| crystal | symmetry | theory | result |
|---|---|---|---|
| Hf3Zr3FeSn2 | P-62m | DFT-r2SCAN | site moments (Zr) -0.12 μB; site moments (Fe) 1.64 μB |
| Na3Li3HgBr8 | R-3m | r2SCAN+rVV10 | energy above hull 14 meV/atom; cohesive energy 2.90 eV/atom; density 4.21 g/cm³; formation energy with spin-orbit coupling -1.505 eV/atom |